Calculated properties

Within GW (G₀W₀@r2SCAN), Cu<sub>2</sub>AlBSe<sub>4</sub> in I-4 is found to have a calculated VBM–CBM gap of 2.71 eV.

Within GW (G₀W₀@r2SCAN), SrYCuSeS<sub>2</sub> in Cmcm is found to have a calculated VBM–CBM gap of 2.57 eV.

Within GW (G₀W₀@r2SCAN), chalcopyrite-type CuPN<sub>2</sub> is found to have a calculated VBM–CBM gap of 3.26 eV.

Within G₀W₀@r2SCAN, plus r2SCAN's shift by spin-orbit coupling, KAg2SbS4 in I-42m (on the r2SCAN+rVV10 structure) is found to have a calculated VBM–CBM gap of 1.58 eV.

Within G₀W₀@r2SCAN, roquesite (copper indium disulfide) (geometry optimized with r2SCAN) is found to have a calculated VBM–CBM gap of 1.00 eV. In the lab, it shows a band gap of 1.5 eV (chalcopyrite).

Within HSE06, AgCu4F8 in C2/m is found to have a calculated VBM–CBM gap of 0.16 eV.

Within HSE06, Tl<sub>3</sub>Fe<sub>2</sub>Cl<sub>8</sub> in P-1 is found to have a calculated VBM–CBM gap of 0.51 eV.

SrBiPtO6 in P312 was studied in HSE06, where its calculated VBM–CBM gap equals 0.55 eV.

Within HSE06, FrPuF<sub>6</sub> in R-3 is found to have a calculated VBM–CBM gap of 3.87 eV.

Rb4CdPu3S8 in R-3m was studied in HSE06, where its calculated VBM–CBM gap equals 0.46 eV.

Cs<sub>2</sub>TlF<sub>6</sub> in Fm-3m was studied in HSE06, where its calculated VBM–CBM gap equals 0.37 eV.

DyCuS<sub>2</sub> in Pnma was studied in GW (G₀W₀@r2SCAN) (remark: 4f levels left out), where its calculated VBM–CBM gap equals 2.82 eV.